{"compound": "BaGa2O4", "space_group": "P63", "method": "HSE", "computed bandgap energy [eV]": 4.87}
{"compound": "chalcopyrite CuGaTe2", "space_group": "I-42d", "system": "(110) surface", "method": "r2SCAN+rVV10", "ionisation energy [eV]": 4.89}
{"compound": "ZrSc2N2 (010) surface", "space_group": "Immm", "method": "r²SCAN", "surface formation energy [J/m2]": 1.44}
{"compound": "Al6MgO10", "space_group": "Cm", "method": "r2SCAN0", "formation energy per atom [eV/atom]": -3.32}